Computed values

Ga4Al3PAs6 [R3m], +3% uniaxial strain along [0001], other dimensions held | r²SCAN | energy relative to the unstrained cell 9.483 meV/atom | uniaxial stress, positive in tension 4.407 GPa
In7P2As3Sb2 [R3m], -1.5% uniaxial strain along [1-100] | PET-OMat-S (machine-learned potential) | energy relative to the unstrained cell 1.325 meV/atom | uniaxial stress, positive in tension -0.902 GPa
Zn3CdS3Se [R3m], under +3% shear between [0001] and [11-20] | r²SCAN | energy relative to the unstrained cell 1.381 meV/atom | shear stress 0.678 GPa
TiCs2Se3 [Cmcm], ε_biax = +2% in the (010) plane, all other strains zero | SG4 | energy relative to the unstrained cell 3.634 meV/atom | mean in-plane stress, positive in tension 0.908 GPa
GaZn2CuTe4 [I-42m], (100) biaxial strain, ε = -1.6% | GGA-PBEsol | energy relative to the unstrained cell 3.163 meV/atom | mean in-plane stress, positive in tension -1.180 GPa
AlWO4 [C2/m], ε_biax = +1% in the (010) plane, all other strains zero | r²SCAN | energy relative to the unstrained cell 3.769 meV/atom | mean in-plane stress, positive in tension 5.948 GPa
tetragonal SrC2 [I4/mmm], (100) biaxial strain, ε = -0.5% | DFT-LDA | energy relative to the unstrained cell 0.583 meV/atom | mean in-plane stress, positive in tension -0.802 GPa
AlSiCN [P3m1], (0001) biaxial strain, ε = +2.4% | CHGNet 0.3.0+D3(BJ) (machine-learned potential) | energy relative to the unstrained cell 12.79 meV/atom | mean in-plane stress, positive in tension 7.586 GPa
Ir4YCa [F-43m], (001) biaxial strain, ε = +1% | PET-OMat-S (machine-learned potential) | energy relative to the unstrained cell 2.720 meV/atom | mean in-plane stress, positive in tension 2.354 GPa
SiO2 [P6322], under +1.12% shear between [11-20] and [1-100] | r2SCAN+D4 | energy relative to the unstrained cell -0.499 meV/atom | shear stress 0.240 GPa
B4N2PAs [R3m], -1.5% uniaxial strain along [0001] | PET-MAD-S 1.6 (machine-learned potential) | energy relative to the unstrained cell 3.764 meV/atom | uniaxial stress, positive in tension -8.852 GPa
ilmenite-type NbLiO3, under +3% shear between [1-100] and [11-20] | GGA-PBEsol | energy relative to the unstrained cell 1.711 meV/atom | shear stress 1.649 GPa
zircon VLuO4, (001) biaxial strain, ε = +0.8% | SevenNet-0+D3(BJ) (machine-learned potential) | energy relative to the unstrained cell 1.265 meV/atom | mean in-plane stress, positive in tension 1.942 GPa
HgCd3S2Te2 [P3m1], +2% strain along [0001], no Poisson relaxation | N12 | energy relative to the unstrained cell 2.320 meV/atom | uniaxial stress, positive in tension 1.535 GPa
AlAsO4 [I-4], (001) biaxial strain, ε = +1% | CHGNet 0.3.0 (machine-learned potential) | energy relative to the unstrained cell 0.301 meV/atom | mean in-plane stress, positive in tension 0.319 GPa
Mg2SiO4 [P-3m1], +3.6% uniaxial strain along [11-20], other dimensions held | r²SCAN | energy relative to the unstrained cell 7.050 meV/atom | uniaxial stress, positive in tension 5.678 GPa
AlB2-type CrB2 [P6/mmm], under +2.25% shear between [1-100] and [11-20] | MACE-MPA-0 (machine-learned potential) | energy relative to the unstrained cell 2.693 meV/atom | shear stress 5.110 GPa
GeSiC [P3m1], ε_[0001] = -2%, uniaxial | HSE (remark: doubtful) | energy relative to the unstrained cell 5.767 meV/atom
Sn2Pb2SSe3 [Pmm2], ε_[010] = +1.5%, uniaxial | r2SCAN+SOC | energy relative to the unstrained cell 2.177 meV/atom | uniaxial stress, positive in tension 1.619 GPa
Si3C2Ge [I-4m2], (100) biaxial strain, ε = +1.5% | PET-MAD-S 1.6 (machine-learned potential) | energy relative to the unstrained cell 5.778 meV/atom | mean in-plane stress, positive in tension 4.622 GPa
Hf2TiS5Se [Cm], +1.5% uniaxial strain along [100] | PET-OMAD-S+D3(BJ) (machine-learned potential) | energy relative to the unstrained cell 0.720 meV/atom | uniaxial stress, positive in tension 0.758 GPa
CuC2N3 [Cmcm], +2% biaxial strain in the (001) plane | vdW-DF3-opt1 (remark: doubtful: it relaxed to a cell whose proportions differ from the given one's by over 8%) | energy relative to the unstrained cell 0.190 meV/atom | mean in-plane stress, positive in tension 0.566 GPa
La2MgSiO6 [I4/m], (001) biaxial strain, ε = -2.4% | GGA-PBEsol | energy relative to the unstrained cell 15.03 meV/atom | mean in-plane stress, positive in tension -9.585 GPa
Be2Cd2S3Se [R3m], ε_[1-100] = -0.5%, uniaxial | MACE-MPA-0 (machine-learned potential) | energy relative to the unstrained cell 0.103 meV/atom | uniaxial stress, positive in tension -0.314 GPa
Ruddlesden–Popper Ti3Sr4O10, (001) biaxial strain, ε = -0.5% | GGA-PBEsol | energy relative to the unstrained cell 0.656 meV/atom | mean in-plane stress, positive in tension -1.707 GPa
K2LiScI2Br4 [I4/m], +1.5% biaxial strain in the (110) plane | r2SCAN+rVV10 | energy relative to the unstrained cell 1.677 meV/atom | mean in-plane stress, positive in tension 0.553 GPa
AlBNP [P3m1], -3% strain along [1-100], no Poisson relaxation | GGA-PBEsol | energy relative to the unstrained cell 12.52 meV/atom | uniaxial stress, positive in tension -11.75 GPa
stannite-type ZnCu2SiTe4, (100) biaxial strain, ε = -1.2% | GGA-PBEsol | energy relative to the unstrained cell 1.795 meV/atom | mean in-plane stress, positive in tension -0.934 GPa
AlSc3N4 [R-3m], (0001) biaxial strain, ε = +2% | PET-OMat-S (machine-learned potential) | energy relative to the unstrained cell 12.45 meV/atom | mean in-plane stress, positive in tension 9.030 GPa
Al4PAs3 [P-4m2], ε_biax = +3% in the (001) plane, all other strains zero | GFN1-xTB (tight binding) | energy relative to the unstrained cell 16.50 meV/atom | mean in-plane stress, positive in tension 3.798 GPa
Ca4AsSeSCl [I-4m2], +1% uniaxial strain along [100] | GGA-PBEsol | energy relative to the unstrained cell 0.822 meV/atom | uniaxial stress, positive in tension 1.061 GPa
AuNa3O [Pm-3m], (001) biaxial strain, ε = +3% | MACE-MPA-0 (machine-learned potential) | energy relative to the unstrained cell 7.885 meV/atom | mean in-plane stress, positive in tension 1.971 GPa